Task: estimate the RPA, on RPBE's structures result for a (001)-oriented surface of tetragonal CuAu₅As (space group P4/mmm) (sites: 1) (remark: relaxed again to a volume 9% larger than its try's).
Answer: COOH adsorption energy (RPA) 0.38 eV, HCOO adsorption energy (RPA) 0.38 eV and E_ads(COOH) − E_ads(HCOO) (RPA) 0.00 eV